{"compound": "HfF4(-111)", "system": "reaction Hf(NMe2)* + F* + HNMe2(g) → Hf(NMe2)2* + HF(g) at a top Hf atom (originally bonded to 6 F), 1.78 nm² cell", "method": "HSE06-D3(BJ)//r²SCAN+rVV10", "remark": "not checked against measurements; a state may be metastable", "reaction energy of the ligand's uptake [eV]": 0.86}